Fe<sub>3</sub>Al<sub>2</sub> [Fdd2] by PBEsol (remark: without LO-TO splitting) → top zone-centre optical mode 396 1/cm
Rh<sub>2</sub>Zn [I4/mmm] by PBEsol (remark: without LO-TO splitting) → top zone-centre optical mode 226 1/cm
Co<sub>4</sub>PtAl<sub>5</sub> [P4/mmm] by PBEsol (remark: without LO-TO splitting) → top zone-centre optical mode 412 1/cm
IrCu<sub>3</sub> [R-3m] by MACE-MPA-0 (machine-learned potential) (remark: without LO-TO splitting) → top zone-centre optical mode 227 1/cm
Pb<sub>4</sub>Cd<sub>2</sub>Se<sub>5</sub>Te [P-3m1] by PBEsol (remark: without LO-TO splitting) → top zone-centre optical mode 152 1/cm
Rb<sub>2</sub>MnHgCl<sub>6</sub> [Fm-3m] by MACE-MPA-0 (machine-learned potential) (remark: not the ground state; without LO-TO splitting) → top zone-centre optical mode 248 1/cm
CaLaRh<sub>4</sub>In<sub>2</sub> [P-6m2] by PBEsol (remark: without LO-TO splitting) → top zone-centre optical mode 215 1/cm
Sc<sub>3</sub>Ru<sub>2</sub>Co [Cmmm] by PBEsol (remark: without LO-TO splitting) → top zone-centre optical mode 274 1/cm
Ta<sub>2</sub>Nb<sub>9</sub> [C2/m] by PBEsol (remark: without LO-TO splitting) → top zone-centre optical mode 205 1/cm
V<sub>2</sub>NAs [P6<sub>3</sub>/mmc] by PET-OMat-S (machine-learned potential) (remark: without LO-TO splitting) → top zone-centre optical mode 565 1/cm
Ca<sub>3</sub>Mg<sub>4</sub> [P6<sub>3</sub>/m] by PBEsol (remark: without LO-TO splitting) → top zone-centre optical mode 205 1/cm
VCo<sub>2</sub>Ga<sub>3</sub> [P4/mmm] by PBEsol (remark: without LO-TO splitting) → top zone-centre optical mode 279 1/cm
PdAuAg<sub>4</sub> [C2/m] by PBEsol (remark: without LO-TO splitting) → top zone-centre optical mode 185 1/cm
RbLi2BiCl6 [R-3] by PBEsol (remark: without LO-TO splitting) → top zone-centre optical mode 296 1/cm
BaAuO<sub>2</sub> [P6<sub>3</sub>/mmc] by MACE-MPA-0 (machine-learned potential) (remark: without LO-TO splitting) → top zone-centre optical mode 650 1/cm
Cd2HgS2Te [Imm2] by Stillinger-Weber (force field) (remark: without LO-TO splitting) → top zone-centre optical mode 363 1/cm